Calculated properties

## BaAu2Zn5 (Immm)
DFT (r2SCAN) results
computed band gap with spin-orbit coupling: 0.00 eV

## Sr3NiInO6 (P21/c)
r2SCAN+U results
electron mass (along c): 2.5 m_e
electron mass (along b): 14 m_e

## Hf4Ru5Sn (P4/mmm)
DFT (r2SCAN) results
states at the Fermi level: 0.13 per eV per atom

## Y5Ga2B8 (P4/mbm)
DFT (r2SCAN) results
mean interband ε2 from 800 to 2500 nm: 28

## Ga2Sn (P6_3/mmc)
DFT (r2SCAN) results
states at Fermi level with spin-orbit coupling: 0.41 per eV per atom

## CaLaMo2O6 (Pm)
r2SCAN+U results
electron mass (along [101]): 1.1 m_e
electron mass (along [10−1]): 3.0 m_e

## RbK2InCl6 (R3)
hybrid DFT (HSE06) results
computed band gap: 5.33 eV

## CrV2O6 (C2/m)
r2SCAN+U results
magnetic moment: 0.44 μB/atom

## AgSnTeSe (R-3m)
r2SCAN+rVV10 results
reflectance (450 nm): 38 %
reflectance (550 nm): 42 %
reflectance (633 nm): 37 %
reflectance (650 nm): 36 %

## CoGeTe (Pbca)
DFT (r2SCAN) results
formation energy: -0.12 eV/atom

## ZnMnSe2 (P3m1)
DFT (r2SCAN) results
formation energy: -0.88 eV/atom

## BiIn2UO8 (Cmmm)
DFT (r2SCAN) results
volume: 13.9 Å³/atom

## Ca2GaGeP (P2_1/m)
r2SCAN+rVV10 results
electrons per atom (filled shells, Ga 4s): 1.1
band centre from the valence band top (filled shells, Ga 4s): -7.45 eV
electrons per atom (filled shells, Ga 4p): 2.2
electrons per atom (filled shells, Ge 4s): 1.5
band centre from the valence band top (filled shells, Ge 4s): -8.17 eV
electrons per atom (filled shells, Ge 4p): 3.5

## CsPuCl6 (P-31c)
r2SCAN+rVV10 results
distance to the next valence band of its spin: 0.00 eV

## Zr2TiC3 (P-3m1)
DFT (r2SCAN) results
nearest neighbours (Ti–C): 2.24 Å
nearest neighbours (Zr–C): 2.33 Å

## YSc2Cu2 (Cmcm)
DFT (r2SCAN) results
interband ε2 (3 eV): 8.5
interband ε2 (5 eV): 7.6

## C5H4ClNO2 (P2_1/c)
r2SCAN+rVV10 results
field gradient Vzz (N): -4.22 ×10²¹ V/m²
field gradient's asymmetry (N): 0.95
quadrupole coupling size (N): 2.09 MHz
highest NQR line (N): 2.06 MHz
field gradient Vzz (Cl): 36.2 ×10²¹ V/m²
field gradient's asymmetry (Cl): 0.15

## Hf3Zr3CuSb2 (P-62m)
DFT (r2SCAN) results
permittivity at 633 nm (ε1): 4.6
permittivity at 633 nm (ε2): 19

## La16Al13 (P-62m)
DFT (r2SCAN) results
magnetic moment: 0.01 μB/atom

## HfTi2Pd9 (P4/mmm)
DFT (r2SCAN) results
mean Bader basin volume (Hf): 12.3 Å³
mean Bader basin volume (Ti): 9.7 Å³
mean Bader basin volume (Pd): 16.6 Å³

## Ta2V3Rh (P6_3/mmc)
DFT (r2SCAN) results
resistivity times mean free path along worst axis: 21.8 ×10⁻¹⁶ Ω m²

## Ni7Sn2SiP2 (I4/mmm)
DFT (r2SCAN) results
mean Bader charge (Ni): -0.11 e
mean Bader charge (Sn): 0.42 e
mean Bader charge (Si): 0.40 e
mean Bader charge (P): -0.22 e

## NaReH2Cl8 (P-1)
r2SCAN+rVV10 results
shear modulus: 5.6 GPa
Young's modulus: 14.7 GPa
Poisson ratio: 0.30
density: 3.04 g/cm³
hydrostatic bulk modulus: 12.1 GPa
universal anisotropy index: 2.8

## Ta2FeSi2 (C2/m)
DFT (r2SCAN) results
states at the Fermi level: 0.43 per eV per atom

## ScPdPtAl (F-43m)
DFT (r2SCAN) results
reflectance (450 nm): 34 %
reflectance (550 nm): 38 %
reflectance (633 nm): 66 %
reflectance (650 nm): 69 %

## Ba2PtSi (R3m)
r2SCAN+rVV10 results
absorption of a small sphere in water (400 to 700 nm): 36 μm²/μm³
absorption of a small sphere in water (700 to 1350 nm): 6.8 μm²/μm³

## Lu2PtSi (Amm2)
DFT (r2SCAN) results
interband ε2 (3 eV): 9.1
interband ε2 (5 eV): 8.2

## Sc2Pt2Ge3 (Cmcm)
DFT (r2SCAN) results
resistivity times mean free path along worst axis: 58.5 ×10⁻¹⁶ Ω m²

## α-CuMoO4
DFT (r2SCAN) results
nearest neighbours (Mo–O): 1.71 Å
nearest neighbours (Cu–O): 1.90 Å

## Cu3NbTeSe3 (R3m)
r2SCAN shifted to the HSE06 gap results
computed onset above band gap: 0.66 eV
onset of direct absorption at 10 per μm: 2.74 eV
direct absorption at 589 nm: 0.00 per μm
efficiency of an ideal solar cell 0.5 μm thick by direct absorption: 8.0 %

## CoRh3 (P-6m2)
DFT (r2SCAN) results
absorption of a small sphere in water (400 to 700 nm): 7.8 μm²/μm³
absorption of a small sphere in water (700 to 1350 nm): 2.1 μm²/μm³

## LiPdF6 (R-3)
DFT (r2SCAN) results
Curie temperature: 139 K
mean field temperature: 178 K
Curie Weiss temperature: 178 K
magnon bandwidth: 127 meV